According to r2SCAN, a free-standing 0.77 nm diameter [001] nanowire of WSi2 (tungsten silicide) in #139 (27-atom W9Si18 repeat unit) (remark: magnetic here, unlike the bulk, perhaps spuriously; not relaxed again in its lowest spin state; another spin state competes) has a largest local magnetic moment on any atom of 0.03 Bohr magnetons, a minimum local magnetic moment (negative if antiparallel to the largest) of -0.02 Bohr magnetons and a sum of local magnetic moments per 27-atom cell of 0.30 Bohr magnetons.
At the scalar-relativistic CCSD(T) level, the isolated neutral S–Re diatomic system (most stable electronic state found, E = 0 for the dissociated atoms) (remark: not checked against measurements; lacks spin-orbit coupling, which matters here) shows a two-body interaction energy at 1 Å separation of 125.9 eV, a two-body interaction energy at 1.1 Å separation of 78.73 eV, a two-body interaction energy at 1.2 Å separation of 49.67 eV, a two-body interaction energy at 1.3 Å separation of 29.74 eV, a two-body interaction energy at 1.4 Å separation of 16.93 eV and a two-body interaction energy at 1.5 Å separation of 8.668 eV.
At the HSE06 on r²SCAN geometries level, the inversion domain boundary of the type IDB* on (11-20) in CdSe (cadmium(II) selenide) in #186 (laterally displaced from the ideal structure) (remark: not checked against measurements) shows a planar fault energy of 102 mJ/m².
At the r²SCAN+rVV10 level, polar orthorhombic (Pca21) Hf0.5Zr0.5O2 with S on 3.12% of the anion sites (stress-free, one quasi-random Hf16Zr16O62S2 cell, uniform polarization reversal with oxygen crossing the cation planes, through Pbcm) shows a mean anion displacement relative to the cations of 0.615 angstrom and a mean effective charge of an anion over its switching displacement of -2.05 e.
According to B2GP-PLYP-D3(BJ)//ωB97X-D3(BJ), the gas-phase dissociative ionization e⁻ + InMe(CF3) → InMe + CF3⁺ + 2 e⁻ (remark: not checked against measurements) has a thermochemical threshold at 0 K of 10.17 eV.
At the rev-vdW-DF2 level, an adlayer of hfac on Cu(111) (1.41 nm² cell, hfac: hexafluoroacetylacetonate) (remark: not checked against measurements; lies above a mixture of thinner and denser layers in rev-vdW-DF2) shows a mean energy of formation per adspecies at a surface density of 1.4 nm⁻², relative to H2O, CH4, HF and H2 gases of 9.27 eV.
According to ωB97X-D3(BJ), the gas-phase protolysis Ir(MeCp)(chd) + HCl → Ir(chd)Cl + MeCpH (MeCpH: 1-methylcyclopentadiene, chd: 1,3-cyclohexadiene) has an Ir–C bond distance (reacting bond, first reactant) of 2.18 angstrom, a MBO(Ir–C) for the reacting bond in the first reactant of 2.12, an Ir partial charge in the first reactant (Hirshfeld scheme) of 0.15 e, a H–Cl interatomic distance for the bond undergoing reaction in the second reactant of 1.28 angstrom and a Mayer bond order of the reacting H-Cl bond in the second reactant of 0.99.
At the PBEsol (partly with r²SCAN force constants) + T-matrix and Boltzmann transport level, the point defect H_i in monoclinic hafnium(IV) oxide in #14 (q = -1, defect density 1×10²⁰ cm⁻³, without phonon-carrier scattering, orientational average) (remark: the same calculation in r2SCAN missed its lab check on dopants that give free carriers; the defect's scattering is probably a little low; the host's anharmonic force constants fit less well than usual) shows a reduction in lattice thermal conductivity at room temperature of 13 % and an increase in thermal resistivity at room temperature of 11 m K/kW.
According to r2SCAN, the point defect Rh_Si in zinc-blende Si0.5Ge0.5 (ordered alloy, total magnetic moment 0 μB for q = +1 and 1 μB for q = 0) (remark: the same atoms are lower as another defect; such values missed their lab check) has a relaxation energy in charge state +1, from the equilibrium geometry of charge state 0 of 0.12 eV, a HR factor, q = +1, starting at the q = 0 geometry of 8.9, a ħΩ (charge +1, +1/0 configuration coordinate) of 13 meV, a relaxation energy in charge state 0, from the equilibrium geometry of charge state +1 of 0.03 eV, a HR factor, q = 0, starting at the q = +1 geometry of 2.4 and a ħΩ (charge 0, +1/0 configuration coordinate) of 13 meV.
At the RPBE//rev-vdW-DF2 level, MoCl5* dissociation to MoCl4* + Cl* on Cl/Mo(110) with an initial coverage of 8.0 Cl atoms/nm² (in-plane cell area 1.12 nm²) (remark: the layer rearranges into a higher form than its reference, and a lower one may exist; an adsorbed state may be short-lived; the barrier may be too high, as the path starts above the reactants' lowest state; the barrier may be too low, as DFT didn't follow the whole path; the reactant is unbound in this method, so this means little; the top lies below the separated reactants or products) shows a forward barrier Ea,fwd, referenced to the adsorbed reactant of 0.94 eV.
At the ωB97M-V//ωB97X-D3(BJ) level, gaseous IrClBr (name: bromochloroiridium) (remark: not checked against measurements) shows an IP_vert of 9.93 eV, a vertical electron affinity of 2.96 eV, an adiabatic electron affinity of 3.11 eV and an anion VDE of 3.21 eV.
According to RPBE ΔSCF on r²SCAN+rVV10 geometries, a C atom (bonded to 2 H, N and C; one of 2 alike) of intact adsorbed HNEt2 on adsorbate-free CoSi2(111) cut to expose an intact Si-Co-Si sandwich layer (adsorbed at an areal density of 0.91/nm²) (remark: not checked against measurements) has a core-level C 1s binding-energy shift (relative to C bonded to 2 H, N and C in gaseous HNEt2, after adding the adsorbate-free surface's work function) of -0.16 eV.